crystal, system, method, remark, result
stack of 5 MoS2 monolayers arranged as AbA CaC AcA CaC AbA, "sites lettered from the bottom, anions in capitals", r2SCAN+rVV10, -, lattice constant (fixed at the lone layer's) 3.171 Å
single-layer In2Se3 (α-In2Se3 prototype), "at +2% biaxial strain, relaxed from a polar start, fourfold metal below and sixfold above", r2SCAN meta-GGA, not checked against measurements, lattice constant 4.134 Å; thickness between its outer atomic planes 6.63 Å; height of the middle anion above the metals' mean 0.427 Å; out-of-plane 2D polarization (positive upward) -11.52 pC/m; electrostatic potential step (vacuum above minus below) -1.301 V; mean in-plane 2D stress (positive if tensile) 1.89 N/m
3 ML film of WSe2 with layer sequence (AbA)(BcB)(CaC), "sites lettered from the bottom, anions in capitals", optB86b-vdW, not checked against measurements, lattice constant (fixed at the lone layer's) 3.297 Å; interlayer binding energy (per interface) 24.75 meV/Å²; electrostatic potential step (vacuum above minus below) -101.4 mV; out-of-plane 2D polarization (positive upward) -0.898 pC/m
3-layer stack of H-MoTe2 in AbA BcB AbA stacking, "sites lettered from the bottom, anions in capitals", r2SCAN+rVV10, -, lattice constant (fixed at the lone layer's) 3.536 Å
5-monolayer WS2 film with AbA CaC AbA CaC AbA stacking order, "sites lettered from the bottom, anions in capitals", r2SCAN+rVV10, -, lattice constant (fixed at the lone layer's) 3.173 Å; electrostatic potential step (vacuum above minus below) 0.0 mV; out-of-plane 2D polarization (positive upward) 0.000 pC/m
a parallel bilayer of BN sliding from Ab Bc to Ab Ca stacking, "at -1% biaxial strain, sites lettered from the bottom, anions in capitals", rev-vdW-DF2, not checked against measurements, lattice constant (fixed at the lone layer's with this strain) 2.484 Å; change in the electrostatic potential step (vacuum above minus below) -254.2 mV; switchable 2D polarization (half the magnitude of the change in the vertical dipole per area) 1.125 pC/m; 2D elastic constant C11 of one layer 309.0 N/m; 2D elastic constant C12 of one layer 76.3 N/m